DFT results

A surface Mo atom (bonded to 10 Mo, and to C of the adsorbate; 0.1 Å above the adsorbate-free surface's top heavy atom) beside intact adsorbed MeCHO on bare Mo(110) surface (coverage 0.89 per nm²) was studied in r²SCAN ΔSCF on r²SCAN+rVV10 geometries, where its Mo 3d5/2 core-level binding energy relative to E_F (calibrated against one experimental peak) equals 227.78 eV, its ΔE_B(Mo 3d5/2) relative to the substrate line equals -0.12 eV, its Mo 3d5/2 XPS shift due to initial-state effects, measured from the substrate's own peak equals -0.01 eV and its final-state (screening) contribution to the Mo 3d5/2 binding energy shift from the substrate line equals -0.11 eV.
A Mo atom (in MoO2; bonded to 2 O, and to 4 Pt of the surface) of the adsorbed product of the step MoO2Cl* → MoO2* + Cl* (earlier: MoO2Cl2 dissociates at its bond to Cl) on bare Pt(111) (coverage 0.94 per nm²) was studied in PBEsol ΔSCF on r²SCAN+rVV10 geometries (remark: its lab check passed, but had no case like this; the program warned about the relaxation's electronic state; its calibration, in a metal, may not carry over; the product may have lower forms; less sure for a transition metal in a compound), where its Mo 3d5/2 core-level binding energy relative to E_F (calibrated against one experimental peak) equals 229.12 eV.